Computed values

GGA-PBEsol predicts that a free-standing 2D crystal of SnSiS2Se2 (biaxial in-plane strain ε = +6%) has an electron effective mass m* of 0.28 m₀.